Calculated properties

Task: estimate the MACE-MPA-0 (machine-learned potential) result for La3Cu2 (I4/mmm).
Answer: bulk elastic modulus 40 GPa

Q: What does PBEsol+DMFT give for orthorhombic lanthanum titanium trioxide (Pnma)?
A: The largest long-lived d-shell local moment in the paramagnetic state is 0.428 μB and the instantaneous d-shell moment (maximum over sites) is 1.349 μB.

Q: What does r2SCAN meta-GGA give for the (100) surface plane of BaLaNO (Pca21) (11.1 Å film)?
A: The electron affinity is 1.0 eV.

Task: estimate the GGA-PBEsol result for the (110) surface plane of YPdAuIn (F-43m) (7.2 Å film).
Answer: surface energy γ 1.1 J/m2

Task: estimate the r2SCAN meta-GGA result for Te substituting for As (next to 4 Al) in GaAl3N2As2 (P3m1) (1 in 8).
Answer: a 3.597 Å, cell length c 11.88 Å, ⟨dNN⟩ (dopant site, 4-fold coordination) 2.566 Å and per-atom volume change ΔV/V0 2.499 %

Task: estimate the GGA-PBEsol result for In substituting for Ta in CuAl2-type Ta2Ni (I4/mcm) (1 in 16).
Answer: substitutional energy 0.7 eV

Task: estimate the r2SCAN meta-GGA result for the (010) surface plane of V2CuGa (P21/m) (9.4 Å film).
Answer: work function φ 3.9 eV

Q: What does GGA-PBEsol give for Sr5Au4Ge (P4/mmm)?
A: The D(E) averaged from about 0.2 eV below to about 0.2 eV above EF is 0.637 states/eV per atom.

Q: What does r2SCAN+SOC give for the (110) surface plane of Zr4Al (I4/m) (5.0 Å film)?
A: The work function φ is 3.3 eV.

Q: What does HSE12 give for the (100) surface plane of InGa2As2Sb (I-4m2) (6.3 Å film)?
A: The computed Eg (direct) is 1.217 eV.

Task: estimate the r2SCAN+D3(BJ) result for Ta5CdSe12 (Cm) (middle pair) (remark: doubtful: it includes the strain energy of another functional's geometry).
Answer: pair association energy (negative favors association) -0.271 eV

Q: What does GGA-PBEsol give for the (101) surface of MnFeAl4 (P4/mmm) (11.3 Å film) (remark: doubtful)?
A: The net spin moment is 0.2 μ_B/atom.

Task: estimate the r2SCAN meta-GGA result for the (010) surface plane of CrRh2 (Cmcm) (13.7 Å film).
Answer: average nearest-neighbor distance 2.593 Å, extent of the slab's atomic coordinates along the surface normal 12.25 Å and minimum distance between any two atoms 2.562 Å

Task: estimate the OFR2 result for Ti2ZnAl (P4/mmm).
Answer: D(E) averaged from about 0.4 eV below to about 0.4 eV above EF 0.921 states/eV per atom

Task: estimate the r2SCAN meta-GGA result for Pd incorporated on the Si sublattice (Pd(Si)) in 1T-silicon ditelluride (1 in 9) (remark: doubtful: it includes the strain energy of another functional's geometry).
Answer: substitutional energy -1.5 eV

Task: estimate the r2SCAN+SOC result for a neutral Rh-on-Ir antisite (site 1 of 2) in Y2Ir4RhB4 (Fmmm) (33-atom cell, from the pure elements) (remark: doubtful: it includes the strain energy of another functional's geometry).
Answer: formation energy -0.1 eV

Task: estimate the TASK result for the (100) surface plane of NaO2Cl (C2/c) (14.5 Å film).
Answer: ionization potential 5.2 eV

Task: estimate the GGA-PBEsol result for the (100) surface plane of CaRuAsF (P4/nmm) (12.1 Å film).
Answer: work function φ 3.8 eV

Q: What does GGA-PBEsol give for Y2VAsO8 (I-4)?
A: The bulk elastic modulus is 156 GPa.

Q: What does r2SCAN+SOC give for the (10-11) surface plane of Pd2AuSn4 (R-3m) (3.7 Å film)?
A: The D(E) averaged from about 0.2 eV below to about 0.2 eV above EF is 0.657 states/eV per atom.

Q: What does r2SCAN meta-GGA give for the (11-20) surface plane of Ta3W3Mo (R3m) (9.0 Å film)?
A: The computed band gap is 0.0 eV.

Q: What does r2SCAN+SOC give for the (100) surface plane of Pd2Au6Al (C2/m) (21.1 Å film)?
A: The computed band gap is 0.0 eV.

Q: What does HLE16 give for a neutral Fr interstitial in FrNiBr3 (P63/mmc) (30-atom cell)?
A: The total spin moment ms of the cell is 11 μB and the highest spin moment of any atom is 1.293 μB.

Q: What does HSE06 hybrid DFT give for a neutral Ni interstitial in ZrNiSi (Pnma) (24-atom cell, from the pure elements) (remark: doubtful: it includes the strain energy of another functional's geometry)?
A: The formation energy is 2.2 eV.

Q: What does r2SCAN meta-GGA give for Pb incorporated on the As sublattice (Pb(As)) in HfTiAsP (P-3m1) (1 in 8)?
A: The substitutional energy is 2.5 eV.

Q: What does GAM give for ScTi3 (Pmmn)?
A: The D(E) averaged from about 0.2 eV below to about 0.2 eV above EF is 1.095 states/eV per atom.

Task: estimate the HSEsol result for BaIrIn2 (R3m).
Answer: D(E) averaged from about 0.2 eV below to about 0.2 eV above EF 0.477 states/eV per atom and mean carrier speed at the Fermi energy 4.950 10⁵ m/s

Q: What does MACE-MPA-0 (machine-learned potential) give for InGaAs2 (P4/mmm)?
A: The elastic Debye temperature θD is 256.9 K.

Task: estimate the r2SCAN meta-GGA result for FeCo2Ga4 (I4/mmm) (remark: doubtful).
Answer: net spin moment 0.0 μ_B/atom

Task: estimate the GGA-PBEsol result for the neutral Cu vacancy (V(Cu)) in KThCuS3 (Cmcm) (36-atom cell) (remark: doubtful: the moment doesn't fit the electron count, so bands are partly filled on this k-mesh).
Answer: total spin moment ms of the cell 0.677 μB and highest spin moment of any atom 0.087 μB

Task: estimate the HSE06 hybrid DFT result for the (11-20) surface plane of CuIrS2 (R-3m) (14.3 Å film).
Answer: ionization potential 5.8 eV

Q: What does HISS give for Ca3Y3As2PS3 (Cm)?
A: The computed band gap is 1.4 eV.